DFT results

| Formula | Space group | Case | Theory | Remark | Result |
|---|---|---|---|---|---|
| Be₃Mn | No. 221 | (111) surface plane, d_slab = 7.4 Å | PBEsol | - | surface formation energy 2.74 J/m2 |
| ScBN₂ | No. 12 | - | PBE | - | volume per atom 9.3 Å³/atom |
| WMo2S4Se2 | Cm | sheet, 1 layer | PBE+D3(BJ) | - | formation energy per atom -0.77 eV atom⁻¹ |
| IrPdSi₂ | No. 31 | (100) surface plane, d_slab = 7.0 Å | PBE | doubtful: it includes the strain energy of another functional's geometry | surface formation energy 1.88 J/m2 |
| HfZr₄C₂N₃ | No. 8 | boron substitutional on carbon (next to 2 Hf and 4 Zr), 1/6 substitution | PBE | - | lattice parameter a 10.90 Å; lattice parameter b 3.284 Å; lattice parameter c 8.048 Å; average distance from the impurity site to the 6 nearest atoms 2.334 Å; lattice volume change on a per-atom basis 0.745 % |
| SnGe | No. 164 | - | PET-MAD-S 1.6 (machine-learned potential) | - | formation energy per atom 0.13 eV atom⁻¹ |
| GaAl₂B₂As₅ | No. 44 | neutral arsenic vacancy defect (next to 2 B and 2 Ga), supercell size: 50 atoms, reference: pure elements | PBEsol | - | energy of formation 2.62 eV |
| Li₂GaInO₄ | No. 20 | - | SevenNet-l3i5 (machine-learned potential) | - | volume per atom 12.9 Å³/atom |
| HfTiSi₂ | No. 26 | - | LDA | - | DOS within ~0.4 eV of EF 0.350 states/eV per atom |
| AuAg₉InBi | No. 38 | - | r2SCAN | - | volume per atom 18.8 Å³/atom |
| WSiGe | Cmmm | (010) surface, 15.9 Å film | r2SCAN | doubtful: it includes the strain energy of another functional's geometry | surface formation energy 1.90 J/m2 |
| InScN₂ | No. 156 | (11-20) surface plane, d_slab = 3.5 Å | PBE | - | CBM depth below vacuum 2.90 eV |
| PdPtSn₈ | No. 21 | - | PET-OMat-S (machine-learned potential) | - | volume per atom 24.9 Å³/atom |
| TaC | - | (001) slab, ≈11-Å-thick layer | PBE | - | work function Φ 3.60 eV |
| HfZrSnSe₆ | No. 149 | nanosheet, 1 layer thick | PBE | doubtful: it includes the strain energy of another functional's geometry | formation energy per atom -0.96 eV atom⁻¹ |
| In3Ga2P3As2 | Imm2 | (010) surface, 4.1 Å film | PBEsol | - | ionization potential 4.94 eV |